We ran PBEsol on Sr4GeTeI2 in P2/m, no. 10 (uniaxially strained by +3% along [100], zero transverse strain) (remark: doubtful: the gap is so narrow that the bands may be crossed or inverted) and found that its calculated direct gap E_g,dir is 0.056 eV.